Calculated properties

a-InGaZnO4 (low density, 4.75 g/cc), O atom (bonded to 1 In and 2 Zn; 3.37 Å from the defect) at an O vacancy (charge +2; the missing O was bonded to 3 In and 1 Ga; nearest metals In at 2.4 Å, In at 2.6 Å, Ga at 2.7 Å, In at 3.0 Å and Zn at 3.6 Å) by DFT (r2SCAN) (remark: not checked against measurements; a learned potential made the glass; the structure isn't a minimum in HSE06; includes a lasting rearrangement of the glass; without the cell's charged background, about 0.2 eV higher per unit of positive charge; with the core hole its sign may differ) → initial-state contribution to the O 1s binding energy shift from the average over O atoms in the defect-free film 0.28 eV, initial-state O 1s core-level binding energy shift relative to the same atom in the defect-free structure 0.46 eV
Ga2O3 (amorphous), O atom (bonded to 3 Ga; 3.21 Å from the defect) at interstitial H (charge -1; as a hydroxyl; nearest metals Ga at 2.5 Å, Ga at 2.5 Å, Ga at 2.8 Å, Ga at 3.0 Å and Ga at 3.0 Å) by DFT (r2SCAN) (remark: not checked against measurements; a learned potential made the glass; metals trap two of the electrons, and in HSE06 such forms are almost never as stable as charge +1; includes a lasting rearrangement of the glass; without the cell's charged background, about 0.2 eV higher per unit of positive charge; with the core hole its sign may differ) → initial-state contribution to the O 1s binding energy shift from the average over O atoms in the defect-free film 0.39 eV, initial-state O 1s core-level binding energy shift relative to the same atom in the defect-free structure 0.23 eV